| Formula | System | Functional | Remark | Result |
|---|---|---|---|---|
| TiN(100) (clean surface) | surface Ti atom (bonded to 5 N, and to Cl of the adsorbate; 0.1 Å below the adsorbate-free surface's top heavy atom; one of 3 alike) beside reacted Si(nPr)Cl3 (split into C3H7Cl2Si (on Ti) and Cl (on Ti)), coverage = 0.86/nm2 | PBEsol ΔSCF on r²SCAN+rVV10 geometries | its lab check passed, but had no case like this; its calibration, in a metal, may not carry over; other products may be lower | Ti 2p3/2 XPS peak position on a Fermi-referenced binding-energy scale calibrated with one measured line 454.95 eV |
| bare C54-TiSi2(001) | surface Ti atom (bonded to 8 Si, and to F of the adsorbate; level with the adsorbate-free surface's top heavy atom) beside intact adsorbed hexafluoroacetylacetone (enol), coverage 0.64 per nm² | r²SCAN ΔSCF on r²SCAN+rVV10 geometries | its lab check passed, but had no case like this; the thin slab distorts; the surface is metastable, as it has a lower form; its calibration, in a metal, may not carry over | Ti 2p3/2 XPS peak position on a Fermi-referenced binding-energy scale calibrated with one measured line 453.89 eV |
| pristine anatase TiO₂(101) | surface Ti atom (bonded to 5 O; 0.9 Å below the surface's top heavy atom; one of 6 alike) | HSE06 ΔSCF on r²SCAN+rVV10 geometries | its calibration, in a metal, may not carry over; less sure for a transition metal in a compound | Ti 2p3/2 photoelectron peak position on a vacuum-referenced binding-energy scale calibrated with one experimental line 463.49 eV |
| metal-insulator-metal stack of monoclinic (010) HfO₂ with (001) TiN electrodes and an additional oxygen dose of 3.7 × 10¹⁴ atoms/cm² | mean line of the regular Ti atoms inside the electrode in a stack | r²SCAN ΔSCF | one small model of the interface | Fermi-level-referenced Ti 2p3/2 binding energy (calibrated with one measured line) 454.97 eV |
| TiN(001)–amorphous ZrO₂–TiN(001) junction with O added at an areal density of 5.2 nm⁻² | Ti atom (bonded to 2 O at 1.92 to 2.00 Å and 4 N at 2.10 to 2.29 Å; 0.6 Å outside the electrode's outer plane) in a stack | r²SCAN ΔSCF | atoms' shifts narrowly missed their lab check; one small model of the interface | Fermi-level-referenced Ti 2p3/2 binding energy (calibrated with one measured line) 456.32 eV; Ti 2p core-level shift relative to the mean binding energy inside the electrode 1.23 eV |